Calculated properties

According to ωB97X-D3(BJ), gaseous Si(CH2SiMe3)F3⁻ (doublet, anion of: trifluoro(trimethylsilylmethyl)silane) (remark: the ion is at best metastable) has a central Si partial charge (Hirshfeld) of 0.20 e, a Hirshfeld charge on the trimethylsilylmethyl ligand of -0.32 e, a least positive Hirshfeld partial charge among the fluorine atoms of -0.30 e, a maximum Hirshfeld partial charge among the F atoms of -0.28 e, a Hirshfeld spin population on the central Si atom of 0.66 and a Hirshfeld spin population on the trimethylsilylmethyl ligand of 0.11.
According to harmonic transition-state theory on RPBE//rev-vdW-DF2, the reaction Ti(N(CH3)2)* + H* → Ti* + HN(CH3)2* on Al-terminated Al3Ti(110) has a log₁₀(k_−1/s⁻¹), reverse step, per site with θ = 1 for each reacting adsorbate, T = 300 °C of 4.3.
At the harmonic transition-state theory on optB88-vdW//rev-vdW-DF2 level, the reaction CHNH2* → CNH2* + H* on Al-terminated θ-CuAl2(001) (remark: the same calculation in rev-vdW-DF2 missed its lab check on barriers) shows a decadic logarithm of the forward rate coefficient in s⁻¹ at 200 °C of -2.4, a decadic logarithm of the forward rate coefficient in s⁻¹ at 300 °C of 0.5, a decadic logarithm of the forward rate coefficient in s⁻¹ at 400 °C of 2.6 and a log₁₀(k_−1/s⁻¹), reverse step, per site with θ = 1 for each reacting adsorbate, T = 300 °C of 9.5.
At the HSE06 hybrid DFT level, charge-compensated Yb-doped tetragonal Hf0.5Zr0.5O2 (P42/nmc) with Yb on 12.5% of cation sites and vacancies on 3.12% of O sites (fully relaxed, single Hf14Zr14Yb4O62 SQS) (remark: not checked against measurements; the tetragonal cell is distorted, and is tetragonal only on average; 4f levels left out) shows a computed band gap (counting any defect levels) of 5.63 eV.
According to LAK ΔSCF on r2SCAN geometries, amorphous In-Ga-Zn oxide (In:Ga:Zn = 1:3:6) (defect-free, quenched sample 1) (remark: such values missed their lab check; a learned potential made the glass) has an avg. O 1s − In 3d BE separation shift (sample minus In2O3 crystal) of 0.05 eV, an offset of the mean oxygen 1s minus gallium 2p binding-energy difference from the crystalline beta-Ga2O3 value of -0.20 eV and an avg. O 1s − Zn 2p BE separation shift (sample minus ZnO crystal) of -0.24 eV.
At the GGA-PBEsol level, interstitial H at the (211) twin boundary in C11b MoSi2 (one solute atom per 0.85 nm²) (remark: not checked against measurements) shows a segregation energy at the most stable site, relative to an interstitial site in bulk MoSi2 (negative = favourable) of -0.78 eV.
At the r2SCAN+rVV10//rev-vdW-DF2 level, the surface dissociation step CH3CH(CH2)CH3* + * → CH3C(CH2)CH3* + H* on Al/Co-terminated CoAl(110) (remark: the same calculation in rev-vdW-DF2 missed its lab check; the slab's lower magnetic state isn't used) shows an energy barrier for the surface reaction from the adsorbed initial state of 0.14 eV.
According to B2GP-PLYP-D3(BJ)//ωB97X-D3(BJ), dissociative electron capture by Si(SH)2 in the gas phase giving Si(SH) + SH⁻ (remark: not checked against measurements) has a thermochemical threshold E_th(0 K) of 1.33 eV.
At the scalar-relativistic r2SCAN level, an isolated neutral Ar–Sn atom pair (lowest electronic state found, unrestricted calculation) shows a net number of unpaired electrons at 0.6 Å of 2, a net number of unpaired electrons at 0.7 Å of 2, a net number of unpaired electrons at 0.8 Å of 2, a net number of unpaired electrons at 0.9 Å of 2, a net number of unpaired electrons at 1 Å of 2 and a net number of unpaired electrons at 1.1 Å of 2.
According to optB88-vdW//r2SCAN+rVV10, the reaction [C4H9O3P]H* + RuCp2 → [C4H9O3P]Ru(C5H5)* + CpH (RuCp2 = bis(cyclopentadienyl)ruthenium) at a full inhibitor layer of butylphosphonic acid (bound by BuPO3H2 → PC4H10O3* + ½ H2; 5.4 per nm²) on clean copper (111) surface (1.48 nm² supercell) (remark: not checked against measurements; from a constrained structure, not a true saddle) has a ΔE_TS (vs. separated reactants) of 5.50 eV and an energy barrier with respect to the adsorbed state of 6.08 eV.
At the G0W0 from r2SCAN + r2SCAN relaxation energies level, C_Zr in HZO (HfZrO4) [#4] (chemically ordered alloy) (remark: the host's gap may be too narrow; the carriers probably lie mostly on the host's atoms; not converged with the cell's size; not checked against measurements) shows a (0/-2) thermodynamic transition level above the valence band edge of 4.21 eV.
According to ωB97M-V//ωB97X-D3(BJ), the gas-phase reaction MoO2Br2 + Si(OH)2(OSiH3)2 → MoO(OSi(OH)(OSiH3)2)(OH)Br2 (second reactant: a molecular model of a geminal silanol; surface modeled: silica) (remark: not checked against measurements) has a molar reaction enthalpy Δ_rH at T = 298 K of -28.5 kJ mol⁻¹, a ΔG of reaction at 100 °C and 1 bar of 50.4 kJ mol⁻¹, a ΔG of reaction at 200 °C and 1 bar of 71.9 kJ mol⁻¹, a ΔG of reaction at 300 °C and 1 bar of 93.3 kJ mol⁻¹ and a ΔG of reaction at 400 °C and 1 bar of 114.6 kJ mol⁻¹.
At the scalar-relativistic r2SCAN level, an isolated neutral I–W atom pair (lowest-lying electronic state obtained) shows an energy of the next electron configuration found above the lowest at 1.2 Å separation of 0.90 eV, an energy of the next electron configuration found above the lowest at 1.3 Å separation of 0.42 eV, an energy of the next electron configuration found above the lowest at 1.4 Å separation of 0.19 eV, an energy of the next electron configuration found above the lowest at 1.5 Å separation of 0.31 eV, an energy of the next electron configuration found above the lowest at 1.6 Å separation of 0.08 eV and an energy of the next electron configuration found above the lowest at 1.8 Å separation of 0.04 eV.
According to r2SCAN meta-GGA, the (-101) twin boundary in m-ZrO2 (remark: from thin grains and few k-points, so it can be tenths of an eV off) has a topmost occupied level with respect to the bulk VBM of 0.09 eV and a lowest unoccupied state energy referenced to the bulk conduction-band minimum of -0.05 eV.
According to rev-vdW-DF2, CH3OH on Si-terminated Mo3Si(110) (remark: this method missed its lab check) has a chemisorption or physisorption energy (negative if bound) of -0.75 eV and a ΔE_form with CH4, H2O and H2 gases as the energy reference of 0.43 eV.
According to transition-state theory on rev-vdW-DF2//r2SCAN+rVV10, dicarbonyl(methylcyclopentadienyl)(nitrosyl)molybdenum adsorbed on bare C54 TiSi2(001) surface (1.57 nm² supercell) (remark: not checked against measurements; the adsorbed molecule has a nearly broken bond; the slab has a lower form) has an activation energy for molecular desorption from the Arrhenius equation at 250 °C of 4.20 eV, a log10 of the molecular desorption rate constant in s⁻¹ at 150 °C of -27.9, a log10 of the molecular desorption rate constant in s⁻¹ at 250 °C of -18.3, a log10 of the molecular desorption rate constant in s⁻¹ at 350 °C of -11.8 and a log10 of the molecular desorption rate constant in s⁻¹ at 450 °C of -7.2.
At the rev-vdW-DF2 level, an antiparallel bilayer of WS2 on MoS2 in AbA BaB stacking (sites lettered from the bottom, anions in capitals, strained to a common lattice) (remark: not checked against measurements) shows a computed band gap of 1.24 eV.
At the HISS level, an O vacancy near the interface of amorphous HfO2 on amorphous InGaZnO4 (0.1 Å into the amorphous InGaZnO4 from interface 2, total charge +2, reaction: H in the O vacancy + H on a nearby anion → the vacancy + H2) (remark: one path at one site in one model; not checked against measurements) shows an E_TS − E_FS of 0.14 eV.
At the r2SCAN ΔSCF level, an O atom (of a hydroxyl; neighbours Zn at 2.00 Å (which has 4 O), In at 2.17 Å (3 O); H at 0.976 Å; 0.98 Å from the defect) at interstitial H (charge -1; as a hydroxyl; nearest metals In at 2.6 Å, Zn at 2.6 Å, Ga at 2.7 Å, Ga at 2.8 Å and In at 3.0 Å) in am-InGaZnO4 (remark: a learned potential made the glass; metals trap two of the electrons, and in HSE06 such forms are almost never as stable as charge +1; includes a lasting rearrangement of the glass; without the cell's charged background, about 0.2 eV higher per unit of positive charge) shows an O 1s core-level binding energy shift relative to the O average in the defect-free film of 0.29 eV.
At the rev-vdW-DF2//r2SCAN+rVV10 level, HfCl4 adsorbed on a full inhibitor layer of benzenethiol (bound by PhSH → C6H5* + S* + ½ H2; 1.9 per nm²), less one molecule per cell, on bare Ru(0001) (1.57 nm² cell) (remark: not checked against measurements) shows an adsorption energy for molecular (undissociated) adsorption, negative if favourable of -2.36 eV.
At the optB86b-vdW level, a 5-layer stack of WSe2 in AbA BcB AbA BaB CbC stacking (stacking listed bottom to top, anions in uppercase) (remark: not checked against measurements) shows a ⟨φ⟩_2 − ⟨φ⟩_1 (layer averages of the electrostatic potential at the atoms, numbered from the lowest layer) of -39.2 mV, a ⟨φ⟩_3 − ⟨φ⟩_2 (layer averages of the electrostatic potential at the atoms, numbered from the lowest layer) of 48.1 mV, a ⟨φ⟩_4 − ⟨φ⟩_3 (layer averages of the electrostatic potential at the atoms, numbered from the lowest layer) of 1.5 mV and a ⟨φ⟩_5 − ⟨φ⟩_4 (layer averages of the electrostatic potential at the atoms, numbered from the lowest layer) of 40.3 mV.
At the PBEsol on r2SCAN geometries level, slip by 1/2[1-10] on (111) in Ir [Fm-3m] (remark: not checked against measurements) shows an unstable SFE with both in-plane and out-of-plane relaxation of 720 mJ/m².
At the r2SCAN meta-GGA level, a Si dangling bond (backed by three Si, a centre of the Pb family) near the interface of SiO2 on Si0.75Ge0.25(110) strained to Si (0.7 Å into the Si0.75Ge0.25 from interface 2, total charge 0, reaction: Si• + H2 → Si-H + H) (remark: one path at one site in one model; the released atom ends up bonded, not free; only H's modes are counted; the same calculation in HSE06 missed its lab check) shows a forward-barrier shift from zero-point motion with hydrogen of -0.146 eV, a change in forward barrier height due to zero-point energy, deuterated of -0.103 eV, a ΔE_ZPE,rev (H) of -0.122 eV, a ZPVE correction to the reverse reaction barrier with D of -0.086 eV, a zero-point vibrational energy (ZPVE) correction to the energy of reaction, with H of -0.024 eV and a change in reaction energy due to zero-point energy, deuterated of -0.017 eV.
At the RPBE level, CsCl-type PdAl (remark: not checked against measurements) shows a ρ₀λ product (constant mean free path approximation) of 8.28 ×10⁻¹⁶ Ω m².